Calculated properties

formula & symmetry & case & theory & remark & result \\
\hline
monoclinic HfNbSe2Te2 & Cm, No. 8 & - & r²SCAN+D3(BJ) & doubtful: the average over energy may be far from the value at the Fermi level itself, and can even change the other way & N(E) within ~0.4 eV of E_F 0.481 states/eV per atom \\
triclinic CaMgP2Te5Se & P1, No. 1 & - & HSE06+D3 & - & mean atomic volume 31 A^3/atom \\
PtI2Br & C2/c & - & PET-OMat-S+D3(BJ) (machine-learned potential) & - & formation energy -0.4 eV per atom \\
triclinic KSO4 & P-1, No. 2 & neutral Vac_{K} defect, 24-atom host supercell, chemical potentials taken from the elemental phases & r²SCAN & - & ΔE_f 6.0 eV \\
ZrPdSb & Pnma & neutral Pd vacancy, 24-atom cell, from the pure elements & r²SCAN & - & ΔE_f 0.8 eV \\
hexagonal ZrO & - & Rh_{Zr} defect (6-fold site), 1/18 substitution & PBEsol & - & ΔE_sub 5.1 eV \\
(110) tetragonal Ti3NbFe2 surface & P4/mmm, No. 123 & 4.1 Å thick film & HSE06 & - & work function Φ 4.0 eV \\
Ba2CuWO6 & I4/mmm & - & optPBE-vdW & doubtful: the moment doesn't fit the electron count, so bands are partly filled on this k-mesh & calculated widest DOS gap near the Fermi level E_F 1.293 eV; calculated electronic gap between occupied and empty levels 0.000 eV \\
orthorhombic ordered In0.75Ga0.25Te0.25Se0.75 & Pmn21, No. 31 & neutral Ga_{i} defect, 32-atom host supercell, chemical potentials taken from the elemental phases & HSE06+D3(BJ) & doubtful: it includes the strain energy of another functional's geometry & ΔE_f 1.3 eV \\
(11-20) hexagonal ZrPdAg surface & P63/mmc, No. 194 & 4.7 Å thick film & r²SCAN+D3(BJ)+SOC & doubtful: it includes the strain energy of another functional's geometry & surface energy per unit area 1.7 J/m² \\
Hf4MnFe3 & P4/mmm & (110) surface, 8.8 Å film & PBEsol & - & average nearest-neighbor distance 2.607 Å; slab thickness between the outermost nuclei 6.678 Å; shortest interatomic distance d_min 2.541 Å \\
monoclinic BiSBr & P21/m, No. 11 & ultrathin sheet, number of layers: 1 & r²SCAN+D3(BJ) & - & energy of cleavage 0.2 J/m² \\
hexagonal CaYS2 & P63/mmc, No. 194 & - & LDA & - & N(E) within ~0.4 eV of E_F 0.351 states/eV per atom \\
monoclinic SrMg3Cu & P21/m, No. 11 & neutral Vac_{Sr} defect, supercell of 60 atoms & v2-sregTM & - & N(E) within ~0.4 eV of E_F 0.545 states/eV per atom \\
tetragonal Ge2C & I41/amd, No. 141 & neutral O_{i} defect, 30-atom simulation cell, C-rich chemical potentials & r²SCAN+rVV10 & doubtful: it includes the strain energy of another functional's geometry & ΔE_f -1.8 eV \\
orthorhombic ordered Hf0.5Ti0.5MoN & Imma, No. 74 & - & r²SCAN+D3(BJ)-ATM & - & formation energy -1.2 eV per atom \\